ZrTi2Ni9 (0001) surface (R-3m), 12.5 Å film | DFT (r2SCAN) | average nearest-neighbor distance ⟨dNN⟩ 2.497 Å | slab thickness between the outermost nuclei 10.43 Å | smallest interatomic separation 2.445 Å
Sc4In3N7 (Imm2), lead incorporated on the indium sublattice (Pb(In)) (site 3 of 3), 1 in 6 | DFT (LDA) | computed largest energy gap near the Fermi level 0.398 eV | computed HOMO-LUMO gap 0.000 eV
In5GaTeSe5 (Cm), sheet, 2 layers | SCAN | computed bandgap energy 1.3 eV
CaNbO3 (11-20) surface (R3c), 5.6 Å film | DFT (r2SCAN) | surface energy 1.3 J/m2
Mg5In (R32), (10-10) surface, 9.5 Å film | hybrid DFT (HSE06) | electronic density of states near the Fermi level (within about 0.2 eV) 0.386 states/eV per atom
Hf2CuGa (Fm-3m), Co substituting for Cu, 25% Co | r²SCAN+SOC (remark: doubtful: the run may have ended in a false, metastable or unconverged electronic or spin state) | electronic density of states near the Fermi level (within about 0.4 eV) 0.567 states/eV per atom
HfZrSbAs (P-3m1), zinc incorporated on the arsenic sublattice (Zn(As)) (next to 6 Zr), 1 in 8 | DFT-PBEsol | electronic density of states near the Fermi level (within about 0.4 eV) 0.410 states/eV per atom
PuNiC2 (Amm2) | PBEsol+SOC | computed bandgap energy 0.0 eV
Ta4Co5, (100) film, about 12 Å thick ({110} on the underlying cubic axes) | DFT-PBEsol | unit-cell parameter a 3.724 Å | unit cell dimension b 8.010 Å | average nearest-neighbor distance ⟨dNN⟩ 2.476 Å | thickness d from the bottommost to the topmost atom 11.02 Å
Ba4TeI4 (C2/m) | DFT (r2SCAN) | mean atomic volume 47 Å3/atom
CaMgGa2 (Fm-3m) | DFT (r2SCAN) | computed bandgap energy 0.0 eV
MnIr3 (P-6m2), molybdenum incorporated on the manganese sublattice (Mo(Mn)), 1 in 9 | DFT-PBEsol | electronic density of states near the Fermi level (within about 0.4 eV) 0.921 states/eV per atom